Simulation summary

At the r2SCAN+rVV10 level, tetragonal Ag2BaKTe4 in I4mm, tetragonal shows an ε″ (interband, 3 eV) of 3.2 and an ε″ (interband, 5 eV) of 8.1.

According to r²SCAN, Pd9Ga2Sb in P4/mmm has an ε″ (interband, 3 eV) of 14 and an ε″ (interband, 5 eV) of 5.5.

At the r²SCAN level, tetragonal Bi3CuTi2 in P-4m2, tetragonal shows an ε″ (interband, 0.5 eV) of 40, an ε″ (interband, 0.75 eV) of 35, an ε″ (interband, 1 eV) of 25, an ε″ (interband, 1.25 eV) of 23, an ε″ (interband, 1.5 eV) of 26 and an ε″ (interband, 2 eV) of 26.

According to r²SCAN, MgAu2ZnGa in P3m1 has an ε″ (interband, 3 eV) of 18 and an ε″ (interband, 5 eV) of 3.6.

According to r²SCAN, orthorhombic Zn4Pd4Ca3 in Immm, orthorhombic has an ε″ (interband, 0.5 eV) of 86, an ε″ (interband, 0.75 eV) of 44, an ε″ (interband, 1 eV) of 35, an ε″ (interband, 1.25 eV) of 25, an ε″ (interband, 1.5 eV) of 18 and an ε″ (interband, 2 eV) of 12.

At the r²SCAN level, tetragonal ZnCuNb2 in P4/mmm, tetragonal shows an ε″ (interband, 0.5 eV) of 55, an ε″ (interband, 0.75 eV) of 36, an ε″ (interband, 1 eV) of 28, an ε″ (interband, 1.25 eV) of 20, an ε″ (interband, 1.5 eV) of 17 and an ε″ (interband, 2 eV) of 18.

According to r²SCAN, hexagonal InZnCu6 in P-6m2, hexagonal has an ε″ (interband, 0.5 eV) of 32, an ε″ (interband, 0.75 eV) of 18, an ε″ (interband, 1 eV) of 31, an ε″ (interband, 1.25 eV) of 26, an ε″ (interband, 1.5 eV) of 11 and an ε″ (interband, 2 eV) of 4.3.

At the r²SCAN level, tetragonal MoGeSi in P4/nmm, tetragonal shows an ε″ (interband, 3 eV) of 28 and an ε″ (interband, 5 eV) of 18.

At the r²SCAN level, cubic ZnRu2Mo in Fm-3m, cubic shows an ε″ (interband, 0.5 eV) of 6.1, an ε″ (interband, 0.75 eV) of 17, an ε″ (interband, 1 eV) of 29, an ε″ (interband, 1.25 eV) of 30, an ε″ (interband, 1.5 eV) of 42 and an ε″ (interband, 2 eV) of 51.

At the r²SCAN level, tetragonal Zn6PdRh in P4/mmm, tetragonal shows an ε″ (interband, 3 eV) of 10 and an ε″ (interband, 5 eV) of 7.7.

According to r²SCAN, orthorhombic Cu3Rh2Mg3 in Pmmm, orthorhombic has an ε″ (interband, 0.5 eV) of 58, an ε″ (interband, 0.75 eV) of 47, an ε″ (interband, 1 eV) of 33, an ε″ (interband, 1.25 eV) of 27, an ε″ (interband, 1.5 eV) of 24 and an ε″ (interband, 2 eV) of 16.

According to r²SCAN, Ca2Ag6P5 in I4/mmm has an ε″ (interband, 3 eV) of 10 and an ε″ (interband, 5 eV) of 8.7.

According to r²SCAN, Pd2Te in Pnma has an ε″ (interband, 3 eV) of 9.5 and an ε″ (interband, 5 eV) of 5.4.

At the r²SCAN level, tetragonal Ag2CaSr in P4/mmm, tetragonal shows an ε″ (interband, 3 eV) of 4.9 and an ε″ (interband, 5 eV) of 3.0.

According to r²SCAN, tetragonal In2Rh4Mg2B in I4/mmm, tetragonal has an ε″ (interband, 0.5 eV) of 14, an ε″ (interband, 0.75 eV) of 14, an ε″ (interband, 1 eV) of 19, an ε″ (interband, 1.25 eV) of 20, an ε″ (interband, 1.5 eV) of 21 and an ε″ (interband, 2 eV) of 12.

At the r²SCAN level, rhombohedral TiHf4Sc3N8 in R-3m, rhombohedral shows an ε″ (interband, 3 eV) of 2.1 and an ε″ (interband, 5 eV) of 5.5.